Computed values

According to PBEsol, tetragonal In$_4$PAsSb$_2$ [I$\bar{4}$] has a shear modulus (Hill average) of 24.26 GPa, a Young's modulus (Hill average) of 62.81 GPa, an elastic constant C11 of 72.57 GPa, an elastic constant C12 of 39.96 GPa, an elastic constant C13 of 40.35 GPa and an elastic constant C33 of 71.40 GPa.
According to SevenNet-l3i5 (machine-learned potential), Ga4NP2Sb [R3m] has a shear modulus (Hill average) of 21.64 GPa, a Young's modulus (Hill average) of 58.80 GPa, an elastic constant C11 of 97.92 GPa, an elastic constant C12 of 57.77 GPa, an elastic constant C13 of 47.71 GPa and an elastic constant C33 of 121.8 GPa.